DFT results

r2SCAN gives calcium zinc platinum germanide (CaZnPtGe2) (space group I-4m2) a lattice parameter a of 4.184 angstrom, a lattice parameter c of 10.61 angstrom, a density ρ of 7.973 g/cm³, an average distance from each atom to its closest neighbor of 2.641 angstrom and a shortest interatomic contact of 2.473 angstrom.
r2SCAN+rVV10 gives Ag replacing Fe (Ag_{Fe}) in iron monosilicide (space group Pm-3m) (Ag doping level: 12.5%) (remark: doubtful) a mean density of states in a window of roughly ±0.4 eV centred on E_F of 0.475 states/eV per atom.
rev-vdW-DF2 predicts that the (0 0 1) facet of Pd3Ag2Sn intermetallic (space group P2/m) (13.9 Å thick) has an electron work function of 4.8 eV.
HSE06 gives the (0 0 1) facet of ZrBi intermetallic (space group P213) (5.8 Å thick) a mean density of states in a window of roughly ±0.4 eV centred on E_F of 0.510 states/eV per atom.
mBEEF gives a neutral Pd-on-Ge antisite in Pd2Ge (space group I4/mmm) (24-atom cell, Pd-rich) (remark: doubtful: it includes the strain energy of another functional's geometry) a defect formation energy of 0.5 eV.
SCAN+rVV10 predicts that CdAlInO4 (space group Imma) has a formation energy of -2.2 eV atom⁻¹.
r2SCAN+D3(BJ)-ATM predicts that a neutral Zr vacancy (site 1 of 2) in Zr3Ti2N5 (space group I4/mmm) (50-atom cell, from the pure elements) (remark: doubtful: it includes the strain energy of another functional's geometry) has a defect formation energy of 3.2 eV.
PET-OMAD-S (machine-learned potential) gives the (1 1 0) facet of MoRh2Zn intermetallic (space group P4/mmm) (7.9 Å thick) a specific surface energy of 2.4 J/m^2.
SCAN+rVV10 gives a neutral Zr vacancy in ZrRhNiIn (space group F-43m) (32-atom cell, from the pure elements) (remark: doubtful: it includes the strain energy of another functional's geometry) a defect formation energy of 3.8 eV.
HSE06 gives the (1 1 0) Hg2SeTe surface (space group I-42d) (4.5 Å thick) an ionization energy of 5.6 eV.
PET-OMat-S (machine-learned potential) predicts that Ag replacing Ir (Ag_{Ir}) in yttrium iridium silicide (Y2IrSi2) (space group C2/m) (on 1 of 6 sublattice sites) has a substitution energy E_sub of 1.7 eV.
r2SCAN predicts that La2Pt4NiGa3 intermetallic (space group C222) has a lattice parameter a of 5.894 angstrom, a lattice parameter b of 5.910 angstrom and a lattice parameter c of 10.86 angstrom.
PBEsol predicts that hafnium copper arsenide (Hf6CuAs2) (space group P-62m) has an elastic modulus C33 of 194.7 GPa, an elastic modulus C44 of 97.28 GPa, an isotropic Poisson ratio (VRH) of 0.272, a longitudinal sound velocity v_l (polycrystalline) of 4.384 km s⁻¹, an isotropic aggregate V_S of 2.455 km s⁻¹ and a θ_D^el of 307.6 K.
HSE06+D3(BJ) predicts that Al replacing Se (Al_{Se}) (site 1 of 2) in ε-indium(II) selenide (on 1 of 16 sublattice sites) (remark: doubtful: the moment doesn't fit the electron count, so bands are partly filled on this k-mesh) has a theoretical gap between the highest occupied and lowest unoccupied levels of 0.000 eV, a total magnetization of the cell of 1.5 μ_B and a highest spin magnetic moment among all atomic sites of 0.131 μ_B.
r2SCAN gives P replacing Se (P_{Se}) (site 3 of 3) in Sc6BSe5 (space group C2/m) (on 1 of 15 sublattice sites) a mean density of states in a window of roughly ±0.4 eV centred on E_F of 0.400 states/eV per atom.
r2SCAN predicts that a neutral vacant In site (Va_{In}) (site 1 of 2) in indium lead bromide (In2PbBr6) (space group R3) (36-atom simulation cell) has an average outward displacement of the defect's nearest neighbors of 0.209 angstrom and a maximum host-atom displacement of 1.165 angstrom.
LDA predicts that a neutral vacant Ta site (Va_{Ta}) in barium tantalum titanium oxide (Ba3Ta2TiO9) (space group P-3m1) (pure-element reservoirs, 45-atom supercell) (remark: doubtful: it includes the strain energy of another functional's geometry) has a defect formation energy of 2.8 eV.
SevenNet-l3i5 (machine-learned potential) predicts that Ca2AsH (space group P4/nmm) has an isotropic shear modulus μ (Hill approximation) of 22.51 GPa, an aggregate Young's modulus Y (VRH) of 57.48 GPa, an elastic modulus C11 of 67.99 GPa, an elastic modulus C12 of 39.34 GPa, an elastic modulus C13 of 14.41 GPa and an elastic modulus C33 of 116.2 GPa.
HSE06 gives the (11-20) facet of hafnium vanadium carbide (HfV3C4) (space group R-3m) (4.5 Å thick) an electron work function of 4.1 eV.
HSE06 gives a 2D slab of W2MoS4Te2 (remark: doubtful) an EA of 3.2 eV.
PBEsol gives gallium bismuth antimonide (Ga4Bi3Sb) (space group P-43m) a formation energy of 0.0 eV atom⁻¹.
PBEsol predicts that Cd4La3GdPd8 intermetallic (space group R-3m) has a theoretical VBM–CBM gap of 0.0 eV.
HSE06 predicts that Li4SrBi2 intermetallic (space group R-3m) (remark: doubtful: it includes the strain energy of another functional's geometry) has a formation energy of -0.8 eV atom⁻¹.
PBEsol predicts that In replacing Tl (In_{Tl}) in silver thallium chromium chloride (AgTl2CrCl6) (space group C2/m) (on 1 of 8 sublattice sites) has a theoretical largest gap near E_F of 0.789 eV and a theoretical gap between the highest occupied and lowest unoccupied levels of 0.789 eV.
HSEsol gives a (10-10) film of Fe3Ga (about 13 Å thick, with Co for the outermost Fe) a theoretical VBM–CBM gap of 0.0 eV.
LDA predicts that YMn2PN (space group Cmcm) has a mean density of states in a window of roughly ±0.2 eV centred on E_F of 0.790 states/eV per atom, a spin polarisation of the electronic states near the Fermi level of 20.99 % and a highest spin magnetic moment among all atomic sites of 2.004 μ_B.
HISS predicts that the (11-20) facet of calcium platinum phosphide (CaPtP) (space group P-6m2) (16.1 Å thick) has a theoretical VBM–CBM gap of 0.0 eV.
r2SCAN+D3(BJ)-ATM gives a neutral W-on-Te antisite (W_{Te}) (site 3 of 3) in W3MoS5Te3 (space group Cm) (24-atom simulation cell) (remark: doubtful: the moment doesn't fit the electron count, so bands are partly filled on this k-mesh) a total magnetization of the cell of 1.793 μ_B and a highest spin magnetic moment among all atomic sites of 0.835 μ_B.
HSE06 predicts that a neutral B vacancy in Mg3BN3 (space group P4/mmm) (56-atom cell) has a theoretical gap between the highest occupied and lowest unoccupied levels of 0.000 eV, a total magnetization of the cell of 3 μ_B and a highest spin magnetic moment among all atomic sites of 0.341 μ_B.
AM05 gives a neutral vacant Zr site (Va_{Zr}) in Zr3RhCu2Al3 intermetallic (space group P31m) (pure-element reservoirs, 27-atom supercell) (remark: doubtful: it includes the strain energy of another functional's geometry) a defect formation energy of 4.0 eV.
r2SCAN predicts that the (11-20) facet of potassium zinc antimonide (KZnSb) (space group P-6m2) (6.7 Å thick) has an EA of 2.9 eV.
SevenNet-l3i5 (machine-learned potential) gives Al8N4As3P (space group Cm) an isotropic shear modulus μ (Hill approximation) of 36.32 GPa, an aggregate Young's modulus Y (VRH) of 96.07 GPa, a maximum phonon frequency at Γ (simulation cell) of 555.7 cm^-1, an excess enthalpy over a mechanical mixture of Pmn21 Al2NP and Pmn21 Al2NAs of -0.054 meV per atom, an isotropic Poisson ratio (VRH) of 0.322 and a calculated Vickers hardness (empirical relation) of 5.485 GPa.